First-principles data

m-HfO2, Rh incorporated on the Hf sublattice, spin state with total moment 0 μB for defect charge -3 and 1 μB for defect charge -4, metastable form of the defect at charge -3; DD-r2SCAN + one-dimensional multiphonon theory with HSE06 coupling (remark: a lower electronic state was found; one charge is never the lowest (negative U); the repulsion is overstated; depends on where the coupling is taken; such values missed their lab check badly, and real capture can be far faster); direct multiphonon electron capture cross-section at 300 K, charge state -3: 1.5e-21 cm²
4H-SiC (space group No. 186), S incorporated on the Si sublattice, at a cubic (k) Si lattice site, total spin moment 1 μB in the -1 charge state and 0 μB in the -2 charge state; HISS + one-dimensional multiphonon theory with HSE06 coupling (remark: such values missed their lab check badly, and real capture can be far faster); direct multiphonon electron capture cross-section at 300 K, charge state -1: 3.6e-17 cm²
α-quartz SiO2, Fe incorporated on the Si sublattice, total magnetization (μB): 3 for q = +1, 4 for q = 0; HISS + one-dimensional multiphonon theory with HSE06 coupling (remark: such values missed their lab check badly, and real capture can be far faster); direct multiphonon-emission cross section for valence-band hole capture at 300 K, q = 0: 2.4e-15 cm²
A-type La2O3, Mn incorporated on the La sublattice, total magnetization (μB): 2 for q = +2, 3 for q = +1; r2SCAN + one-dimensional multiphonon theory with HSE06 coupling (remark: one charge is never the lowest (negative U); the host also self-traps holes; such values missed their lab check badly, and real capture can be far faster); direct multiphonon-emission cross section for valence-band hole capture at 300 K, q = +1: 4.4e-17 cm²
β-Si3N4 (space group P63/m), Sb on Si's site, net spin 1 μB at charge 0 and 0 μB at charge -1, in a metastable form at charge -1; HISS + one-dimensional multiphonon theory with HSE06 coupling (remark: one charge is never the lowest (negative U); depends on where the coupling is taken; such values missed their lab check badly, and real capture can be far faster); direct multiphonon electron capture cross-section at 300 K, charge state 0: 2.3e-16 cm²
monoclinic ZnGaInO4 (space group No. 10), N in an interstitial position, cation-ordered cell, M = 0 μB at charge +3, M = 1 μB at charge +2; DD-r2SCAN + one-dimensional multiphonon theory with HSE06 coupling (remark: an unsure charge correction; from an extrapolated curve; other routes probably dominate; depends on where the coupling is taken; such values missed their lab check badly, and real capture can be far faster); direct multiphonon electron capture cross-section at 300 K, charge state +3: 5.9e-19 cm²
monoclinic ZrHfO4 (space group No. 7), Cu incorporated on the Hf sublattice, total magnetization (μB): 3 for q = 0, 2 for q = -1; DD-r2SCAN + one-dimensional multiphonon theory with HSE06 coupling (remark: the same atoms are lower as another defect; the spin is unsure; the host also self-traps holes; from an extrapolated curve; near or past the s-wave limit, so it only shows fast capture; such values missed their lab check badly, and real capture can be far faster); direct multiphonon-emission cross section for valence-band hole capture at 300 K, q = -1: 9.2e-14 cm²
Si-I, Ga–vacancy pair (Ga_{Si}–V_{Si}), total magnetization (μB): 0 for q = +1, 1 for q = 0; DD-r2SCAN + one-dimensional multiphonon theory with HSE06 coupling (remark: the carrier changes its orbital on the way; such values missed their lab check badly, and real capture can be far faster); direct multiphonon-emission cross section for valence-band hole capture at 300 K, q = 0: 2.3e-14 cm²
bixbyite In2O3 (space group No. 206), Be incorporated on the In sublattice, In site with 6 O ligands, mean bond length 2.19 Å, net spin moment 1 μB when the charge is 0 and 0 μB when it is -1; HSE06 + one-dimensional multiphonon theory (remark: the same atoms are lower as another defect; the carrier changes its orbital on the way; such values missed their lab check badly, and real capture can be far faster); direct multiphonon electron capture cross-section at 300 K, charge state 0: 2.6e-18 cm²; direct multiphonon electron capture cross-section at 150 K, charge state 0: 2.6e-18 cm²; direct multiphonon electron capture cross-section at 450 K, charge state 0: 2.4e-18 cm²; direct multiphonon electron capture coefficient at 300 K for the defect in charge state 0: 6.5e-11 cm³/s; thermal activation energy of σ_n near 300 K, electron capture at q = 0: 0.00 eV
wurtzite GaN (space group No. 186), Si–vacancy defect pair (Si_{Ga}–V_{N}), total magnetization (μB): 1 for q = +1, 0 for q = 0; HISS + one-dimensional multiphonon theory with HSE06 coupling (remark: the pair isn't bound at some charges; other routes probably dominate; such values missed their lab check badly, and real capture can be far faster); direct multiphonon electron capture cross-section at 300 K, charge state +1: 9.2e-16 cm²
cubic Y2O3 (space group Ia-3), vacancy of O, net spin 0 μB at charge 0 and 1 μB at charge -1; HSE06 + one-dimensional multiphonon theory (remark: depends on where the coupling is taken; such values missed their lab check badly, and real capture can be far faster); direct multiphonon electron capture cross-section at 300 K, charge state 0: 1.6e-18 cm²; direct multiphonon electron capture cross-section at 150 K, charge state 0: 1.1e-18 cm²; direct multiphonon electron capture cross-section at 450 K, charge state 0: 2.1e-18 cm²; direct multiphonon electron capture coefficient at 300 K for the defect in charge state 0: 2.6e-11 cm³/s; thermal activation energy of σ_n near 300 K, electron capture at q = 0: 0.02 eV
monoclinic ZrO2, S incorporated on the O sublattice, O site with 3 Zr ligands, mean bond length 2.09 Å, net spin moment 0 μB when the charge is +4 and 1 μB when it is +3; HISS + one-dimensional multiphonon theory with HSE06 coupling (remark: it has rearranged away from the named sites; one charge is never the lowest (negative U); a lower electronic state was found; one vibration describes it poorly; other routes probably dominate; depends on where the coupling is taken; such values missed their lab check badly, and real capture can be far faster); direct multiphonon electron capture cross-section at 300 K, charge state +4: 3.8e-18 cm²
cubic GaAs, Cr incorporated on the Ga sublattice, total magnetization (μB): 2 for q = +1, 3 for q = 0; HSE06 + one-dimensional multiphonon theory (remark: may be a broken-symmetry spin state; such values missed their lab check badly, and real capture can be far faster); direct multiphonon-emission cross section for valence-band hole capture at 300 K, q = 0: 9.1e-15 cm²; direct multiphonon-emission cross section for valence-band hole capture at 150 K, q = 0: 1.3e-14 cm²; direct multiphonon-emission cross section for valence-band hole capture at 450 K, q = 0: 7e-15 cm²; hole capture coefficient C_p at 300 K by direct multiphonon capture, initial charge state 0: 1.4e-07 cm³/s; E_a(σ_p) near 300 K, q = 0 before capture: -0.02 eV
2H-AlN, Ge incorporated on the N sublattice, total magnetization (μB): 2 for q = +3, 3 for q = +2; HSE06 + one-dimensional multiphonon theory (remark: one charge is never the lowest (negative U); a lower electronic state was found; one vibration describes it poorly; other routes probably dominate; such values missed their lab check badly, and real capture can be far faster); direct multiphonon electron capture cross-section at 300 K, charge state +3: 1.9e-23 cm²; direct multiphonon electron capture cross-section at 150 K, charge state +3: 1.1e-23 cm²; direct multiphonon electron capture cross-section at 450 K, charge state +3: 5.7e-23 cm²; direct multiphonon electron capture coefficient at 300 K for the defect in charge state +3: 4e-16 cm³/s; thermal activation energy of σ_n near 300 K, electron capture at q = +3: 0.05 eV
HfSiO4 (space group I41/amd), P on Si's site, net spin 0 μB at charge +1 and 1 μB at charge 0; r2SCAN + one-dimensional multiphonon theory with HSE06 coupling (remark: one charge is never the lowest (negative U); the carrier changes its orbital on the way; from an extrapolated curve; other routes probably dominate; such values missed their lab check badly, and real capture can be far faster); direct multiphonon electron capture cross-section at 300 K, charge state +1: 3.9e-21 cm²
α-Al2O3 (space group No. 167), Rh incorporated on the Al sublattice, total magnetization (μB): 1 for q = -3, 0 for q = -4; HSE06 + one-dimensional multiphonon theory (remark: one charge is never the lowest (negative U); an unsure charge correction; the repulsion is overstated; depends on where the coupling is taken; such values missed their lab check badly, and real capture can be far faster); direct multiphonon electron capture cross-section at 300 K, charge state -3: 7.6e-23 cm²; direct multiphonon electron capture cross-section at 450 K, charge state -3: 1.8e-21 cm²; direct multiphonon electron capture coefficient at 300 K for the defect in charge state -3: 1.4e-15 cm³/s; thermal activation energy of σ_n near 300 K, electron capture at q = -3: 0.22 eV
zincblende InP (space group No. 216), Ga incorporated on the P sublattice, total magnetization (μB): 3 for q = +1, 2 for q = 0; DD-r2SCAN + one-dimensional multiphonon theory with HSE06 coupling (remark: the same atoms are lower as another defect; the spin is unsure; such values missed their lab check badly, and real capture can be far faster); direct multiphonon-emission cross section for valence-band hole capture at 300 K, q = 0: 6.7e-15 cm²
wurtzite ZnO, Zn vacancy, total magnetization (μB): 3 for q = +1, 2 for q = 0; r2SCAN + one-dimensional multiphonon theory with HSE06 coupling (remark: one charge would lose its carrier to a band; depends on the cell's size; depends on where the coupling is taken; such values missed their lab check badly, and real capture can be far faster); direct multiphonon-emission cross section for valence-band hole capture at 300 K, q = 0: 4.3e-19 cm²
zinc-blende SiGe (space group F-43m), Cd on Si's site, an ordered alloy, net spin 2 μB at charge 0 and 1 μB at charge -1; HSE06 + one-dimensional multiphonon theory (remark: the spin is unsure; from an extrapolated curve; other routes probably dominate; such values missed their lab check badly, and real capture can be far faster); direct multiphonon-emission cross section for valence-band hole capture at 300 K, q = -1: 1.6e-15 cm²; direct multiphonon-emission cross section for valence-band hole capture at 150 K, q = -1: 2.7e-16 cm²; direct multiphonon-emission cross section for valence-band hole capture at 450 K, q = -1: 4.6e-15 cm²; hole capture coefficient C_p at 300 K by direct multiphonon capture, initial charge state -1: 2.8e-08 cm³/s; E_a(σ_p) near 300 K, q = -1 before capture: 0.07 eV